PtS₃TeTi in P3m1 was studied in r²SCAN (remark: doubtful: it includes the strain energy of another functional's geometry), where its formation energy from the elements equals -0.9 eV per atom.

Ca₄GeMg₄Sn₃ in I4mm was studied in HSE, where its formation energy from the elements equals -0.6 eV per atom.

Within GGA-PBEsol, NbSiTi in I4/mmm is found to have a formation energy from the elements of -0.7 eV per atom.

pilsenite (Bi₄Te₃) was studied in PET-OMAD-S (machine-learned potential), where its formation energy from the elements equals -0.2 eV per atom.

Within vdW-DF, LiLa2TaO6 in P21/c (remark: doubtful: it includes the strain energy of another functional's geometry) is found to have a formation energy from the elements of -3.3 eV per atom.

HfZrCu4 in F-43m was studied in HSE (remark: doubtful: it includes the strain energy of another functional's geometry), where its formation energy from the elements equals 0.0 eV per atom.

Within r²SCAN+D3(BJ)-ATM, F₆GaTl in R-3 (remark: doubtful: it includes the strain energy of another functional's geometry) is found to have a formation energy from the elements of -2.5 eV per atom.

NaAgS in P4/nmm was studied in HSE, where its formation energy from the elements equals -0.7 eV per atom.

Within HSE, AgZnPO4 in I-4 is found to have a formation energy from the elements of -1.8 eV per atom.

LaSb₂SrZn₂ in P-3m1 was studied in PET-MAD-S 1.6 (machine-learned potential), where its formation energy from the elements equals -0.8 eV per atom.

Within PET-OMat-S (machine-learned potential), CaMn₂P₂ in P2₁/m is found to have a formation energy from the elements of -0.7 eV per atom.

Within PET-OMAD-S (machine-learned potential), Cu₄SbSn in R-3m is found to have a formation energy from the elements of 0.1 eV per atom.

Within r²SCAN+D3(BJ)-ATM, Al₃N₃O₄Si₂ in I-4m2 (remark: doubtful: it includes the strain energy of another functional's geometry) is found to have a formation energy from the elements of -1.4 eV per atom.

Within SCAN, MgSc2Ti in P4/mmm is found to have a formation energy from the elements of 0.0 eV per atom.

Ag₂BaS₃SeSi in P1 was studied in optB88-vdW, where its formation energy from the elements equals -1.0 eV per atom.

LuO₈ScTa₂ in C2 was studied in MACE-MPA-0 (machine-learned potential), where its formation energy from the elements equals -3.4 eV per atom.

Within AM05, Sr4CdHgAs4 in Cm (remark: doubtful: it includes the strain energy of another functional's geometry) is found to have a formation energy from the elements of -0.9 eV per atom.

Ba₃Fe₂O₉Pb in P-3m1 was studied in GGA-PBEsol (remark: not the ground state), where its formation energy from the elements equals -1.9 eV per atom.

BeMg2Zn2Te5 in R3m was studied in r²SCAN+SOC (remark: doubtful: it includes the strain energy of another functional's geometry), where its formation energy from the elements equals -0.7 eV per atom.

Within HSE, CaRu₂S₆ in P-31m is found to have a formation energy from the elements of -0.7 eV per atom.

BaCa₃Te₄ in P4/mmm was studied in SevenNet-l3i5+D3(BJ) (machine-learned potential), where its formation energy from the elements equals -1.7 eV per atom.

Within MACE-MPA-0 (machine-learned potential), TiRuCN in Pmm2 is found to have a formation energy from the elements of -0.3 eV per atom.

ScPdCuSn in F-43m was studied in GGA-PBEsol, where its formation energy from the elements equals -0.7 eV per atom.

Zn2STe in R3m was studied in r²SCAN, where its formation energy from the elements equals -0.7 eV per atom.

Within DFT-LDA, CuTe₂Tl in I-42d (remark: doubtful: it includes the strain energy of another functional's geometry) is found to have a formation energy from the elements of -0.1 eV per atom. Measurements on CuTe2Tl (phase not stated) find a formation enthalpy of -72.6 kJ/mol, or -0.188 eV/atom (298 K, EMF).

Within HSE, Ir₂MoZn in P4/mmm is found to have a formation energy from the elements of -0.3 eV per atom.

Ga₂Li₂STe₃ in C2 was studied in GGA-PBEsol, where its formation energy from the elements equals -0.7 eV per atom.

Within r²SCAN, BiCa₂NbO₆ in C2/m is found to have a formation energy from the elements of -2.7 eV per atom.

HgSTe₄Zn₄ in I-4 was studied in PET-OMAD-S (machine-learned potential), where its formation energy from the elements equals -0.4 eV per atom.

Within GGA-PBEsol, Br₄HgPbTl₂ in C2/m is found to have a formation energy from the elements of -0.8 eV per atom.

Within r²SCAN+SOC, AgAl₄Pt₂Rh in P4mm is found to have a formation energy from the elements of -0.8 eV per atom.

I₆SrTh in R-3 was studied in PBEsol+SOC (remark: doubtful: it includes the strain energy of another functional's geometry), where its formation energy from the elements equals -1.5 eV per atom.